DFT results

crystal	case	method	remark	result
α-cristobalite SiO2(101) slab terminated by 4.9 single Si–OH groups per nm² of surface	etch step (*O)3SiF + HF(g) + iPrOH(g) → (*O)2SiF2 + *OH + CH3(CH(CH3)(OH))(g) (HF breaking the Si-O back bond, with iPrOH as the proton's relay), simulation cell of 1.63 nm²	rev-vdW-DF2//r2SCAN+rVV10	r2SCAN+rVV10 missed its lab check on barriers; a higher saddle may lie on the way; a lower path may exist	barrier height ΔE‡ above the adsorbed pre-reaction complex 1.40 eV; transition state energy E_TS referenced to the free reactants 0.02 eV; energy barrier for the back reaction from the adsorbed product complex 0.57 eV
H-Si(110) surface with each top Si atom singly terminated	etch step (*Si)(*SiH)2SiH + NH3(g) → (*SiH)2SiH(NH2) + *SiH (NH3 breaking the Si-Si back bond), simulation cell of 1.25 nm²	HSE06-D3(BJ)//r2SCAN+rVV10	r2SCAN+rVV10 missed its lab check on barriers	barrier height ΔE‡ above the adsorbed pre-reaction complex 1.20 eV; transition state energy E_TS referenced to the free reactants 1.06 eV; reverse barrier 0.74 eV; E_a,overall (largest value of later-state energy minus earlier-state energy) 1.20 eV
otherwise H-covered diamond(001)-2×1	reaction C2H4(g) → C2H4* (addition to dangling bonds; one C atom bonds to the bare site) at a bare C atom, neighbouring C site occupied by H, cell area 1.01 nm²	HSE06-D3(BJ)//r2SCAN+rVV10	r2SCAN+rVV10 missed its lab check on barriers	ΔE‡ (from the adsorbed state) 0.14 eV; relative energy of the transition state (zero = separated reactants) -0.05 eV; reverse barrier 1.14 eV; overall kinetic barrier (largest cumulative energy climb between any state and a later one) 0.14 eV
beta-Si3N4 (0001) surface, 6.0 NH2/nm² + 6.0 NH/nm²	reaction N-SiH(NMe2)2* + NH3 → N-SiH(NH2)(NMe2)* + HNMe2 (co-reactant's ligand exchange; following N-H* + SiH(NMe2)3 → N-SiH(NMe2)2* + HNMe2; the grafted Si is bonded to one NH of the surface), A = 1.50 nm² per surface cell	ωB97M-V//r2SCAN+rVV10 with a CCSD(T) cluster correction	r2SCAN+rVV10 missed its lab check on barriers	ΔE‡ (from the adsorbed state) 1.85 eV; relative energy of the transition state (zero = separated reactants) 1.46 eV; reverse barrier height with respect to the products in their adsorbed state 1.63 eV
H-terminated Si0.5Ge0.5(100)-(2×1) with one H per dimer atom	reaction Si-H* + TiCl4 → Si-TiCl3* + HCl (ligand exchange on a hydrogen-ended surface), A = 1.22 nm² per surface cell	HSE06-D3(BJ)//r2SCAN+rVV10	not checked against measurements; one random arrangement of the alloy	ΔE‡ (from the adsorbed state) 1.44 eV; relative energy of the transition state (zero = separated reactants) 0.84 eV; reverse barrier height with respect to the products in their adsorbed state 0.31 eV; overall activation energy, largest rise from any state to a later one, with desorption included 1.44 eV
hydroxylated monoclinic HfO2(-111) surface with terminal and bridging OH densities of 2.3 and 2.3 nm⁻², respectively	reaction O-H* + SiH2(NEt2)2 → O-SiH2(NEt2)* + HNEt2 (first ligand exchange), A = 1.31 nm² per surface cell	r2SCAN+rVV10	this method missed its lab check on barriers; a barrierless path may exist; a higher saddle may lie on the way; a lower path may exist; the reference surface relaxed to a lower form	ΔE‡ (from the adsorbed state) 0.22 eV; relative energy of the transition state (zero = separated reactants) -1.09 eV; overall activation energy, largest rise from any state to a later one, with desorption included 1.05 eV
bare W(110)	reaction C5H7O2* + NH3 → Hacac + NH2* at a full inhibitor layer of acetylacetone (enol) (bound by Hacac → C5H7O2* + ½ H2; 2.7 per nm²), 1.48 nm² cell	optB88-vdW//r2SCAN+rVV10	r2SCAN+rVV10 missed its lab check on layers' densities and losses	barrier height measured from the adsorbed state 0.90 eV; ΔE_TS (vs. separated reactants) 0.55 eV; final-state energy with products adsorbed, relative to reactants at infinite separation 0.20 eV; reaction energy from the separated reactants to the separated products 1.70 eV; product desorption energy 1.50 eV
amorphous Al2O3 with 7.2 OH per nm², carrying the product of Mo(cht)(CO)3 → Mo(cht)(CO)2* + CO	reaction Mo(cht)(CO)2* + H2 → Mo(cht)(CO)2(H2) (which leaves the surface), A = 1.11 nm² per cell	r2SCAN+rVV10	not checked against measurements; one patch of a glass that a learned potential made; the slab has a lower form	barrier height measured from the adsorbed state 0.82 eV; ΔE_TS (vs. separated reactants) 0.69 eV; final-state energy with products adsorbed, relative to reactants at infinite separation 0.35 eV; reaction energy from the separated reactants to the separated products 1.45 eV; product desorption energy 1.11 eV
H-Ge(110) surface with each top Ge atom singly terminated	etch step (*Ge)(*GeH)2GeH + HF(g) + NH3(g) → (*Ge)(*GeH)2GeF + H2(g) + NH3(g) (HF replacing H, with NH3 as the proton's relay), simulation cell of 1.36 nm²	HSE06-D3(BJ)//r2SCAN+rVV10 with a CCSD(T) cluster correction	r2SCAN+rVV10 missed its lab check on barriers	barrier height ΔE‡ above the adsorbed pre-reaction complex 1.81 eV; transition state energy E_TS referenced to the free reactants 1.06 eV; energy barrier for the back reaction from the adsorbed product complex 1.61 eV
Cu2O(100) slab with 5.6 bridge-bonded OH per nm² (native Cu oxide model)	reaction Mo(MeCp)(CO)2(NO) → Mo(MeCp)(CO)(NO)* + CO (Mo(MeCp)(CO)2(NO) = dicarbonyl(methylcyclopentadienyl)(nitrosyl)molybdenum), A = 1.43 nm² per cell	optB88-vdW//r2SCAN+rVV10	r2SCAN+rVV10 missed its lab check on barriers	barrier height measured from the adsorbed state 1.51 eV; ΔE_TS (vs. separated reactants) 0.57 eV